Simulation summary

- Pd4Mg3In5 (P-43m): DFT-r2SCAN density ρ 6.982 g/cc, average nearest-neighbor distance 2.746 angstrom, lattice constant a 6.342 angstrom, average of the 8 shortest interatomic distances from the Pd site 2.746 angstrom
- CaTaIr (P4/nmm): DFT-r2SCAN density ρ 9.756 g/cc, average nearest-neighbor distance 2.783 angstrom, lattice constant a 4.477 angstrom, c-axis length 7.018 angstrom, average of the 4 shortest interatomic distances from the Ta site 2.559 angstrom
- NbAl (P2_1/m): DFT-r2SCAN density ρ 5.953 g/cc, average nearest-neighbor distance 2.710 angstrom, lattice constant a 2.908 angstrom, b-axis length 4.549 angstrom, c-axis length 5.087 angstrom, lattice parameter β (conventional cell) 96.29 deg
- ZrGe (Cmcm): DFT-r2SCAN density ρ 7.249 g/cc, average nearest-neighbor distance 2.684 angstrom, lattice constant a 3.828 angstrom, b-axis length 10.14 angstrom, c-axis length 3.866 angstrom, average of the 9 shortest interatomic distances from the Ge site 2.794 angstrom
- GaBr2 (C2/m): rVV10 density ρ 3.972 g/cc, average nearest-neighbor distance 2.414 angstrom, lattice constant a 9.802 angstrom, b-axis length 7.500 angstrom, c-axis length 5.342 angstrom, lattice parameter β (conventional cell) 102.2 deg [experiment: GaBr2 (phase not stated): density = 3.471 g/cm³]
- TiTe3 (P4/mmm): DFT-r2SCAN density ρ 6.191 g/cc, average nearest-neighbor distance 3.059 angstrom, lattice constant a 4.327 angstrom, c-axis length 6.170 angstrom, average of the 6 shortest interatomic distances from the Ti site 3.068 angstrom
- In8P7As (R3m): DFT-r2SCAN density ρ 4.814 g/cc, average nearest-neighbor distance 2.562 angstrom, lattice constant a 4.194 angstrom, c-axis length 82.20 angstrom, average of the 4 shortest interatomic distances from the In site 2.569 angstrom
- Ag8SnGe3 (P1): DFT-PBEsol density ρ 9.463 g/cc, average nearest-neighbor distance 2.833 angstrom, lattice constant a 5.055 angstrom, b-axis length 6.589 angstrom, c-axis length 7.125 angstrom, mean Sn–neighbor distance (12 nearest neighbors) 2.956 angstrom
- CsKCdO2 (C2/m): DFT-r2SCAN density ρ 4.533 g/cc, average nearest-neighbor distance 2.374 angstrom, lattice constant a 13.65 angstrom, b-axis length 3.755 angstrom, c-axis length 9.628 angstrom, lattice parameter β (conventional cell) 110.0 deg
- Pt4NiPd3Si4 (I-42m): DFT-r2SCAN density ρ 12.46 g/cc, average nearest-neighbor distance 2.350 angstrom, lattice constant a 5.236 angstrom, c-axis length 12.35 angstrom, mean Ni–neighbor distance (12 nearest neighbors) 2.628 angstrom, mean Pd–neighbor distance (12 nearest neighbors) 2.680 angstrom
- Ir4Pd2InGa5 (I4/mmm): DFT-r2SCAN density ρ 13.66 g/cc, average nearest-neighbor distance 2.632 angstrom, lattice constant a 4.161 angstrom, c-axis length 20.28 angstrom, mean Ga–neighbor distance (12 nearest neighbors) 2.757 angstrom, mean In–neighbor distance (12 nearest neighbors) 2.828 angstrom
- VMoSe2Te2 (P-6m2): rVV10 density ρ 6.515 g/cc, average nearest-neighbor distance 2.653 angstrom, lattice constant a 3.485 angstrom, c-axis length 13.57 angstrom, average of the 6 shortest interatomic distances from the V site 2.706 angstrom